Computed values

N$_2$Na$_2$Si in Ibam by r2SCAN meta-GGA => heat of formation -0.8 eV per atom